{"formula": "germanium dangling bond with two Ge neighbors and one O neighbor, near the interface between Ge(001) and Al2O3", "case": "0.9 Å into the Ge from interface 1, the upper (001) face of Ge against Al2O3, total charge +1, reaction: Ge-H → bare Ge + H in a nearby bond", "xc": "HISS", "remark": "one path at one site in one model; the bonds that change differ from those named; an end point may not be fully relaxed; not checked against measurements", "final-state energy vs. neutral passivated site plus a hole at E_V of Ge [eV]": 0.53}